{"formula": "SrCa(CO3)2", "sg": "Pmc21", "xc": "r²SCAN+rVV10", "bulk modulus [GPa]": 80}
{"formula": "K2NaCl3", "sg": "P-3m1", "xc": "r²SCAN+rVV10", "bulk modulus [GPa]": 23}
{"formula": "Cr3GeN", "sg": "P-421m", "xc": "DFT-r2SCAN", "bulk modulus [GPa]": 126}
{"formula": "Ti3TeS5", "sg": "P3m1", "xc": "DFT-r2SCAN", "bulk modulus [GPa]": 29}